DFT results

OH-terminated amorphous SiO2 (4.1 OH nm⁻²), MoCl5 adsorbed on a full inhibitor layer of butanoic acid (bound by nPrCOOH + OH* → C4H7O2* + H2O; 3.4 per nm²), simulation cell cross-section 1.45 nm² by transition-state theory on r²SCAN+rVV10 (remark: not checked against measurements; one patch of a glass that a learned potential made; the slab has a lower form; with estimated vibrations) => Arrhenius activation energy E_a,des for desorption of the intact molecule, T = 400 °C 1.21 eV, log10 of the pre-exponential factor for molecular desorption in s⁻¹ at 400 °C 17.6, 250 °C rate constant for desorption as the intact molecule, as log10(k/s⁻¹) 5.9, 400 °C rate constant for desorption as the intact molecule, as log10(k/s⁻¹) 8.5, 550 °C rate constant for desorption as the intact molecule, as log10(k/s⁻¹) 10.1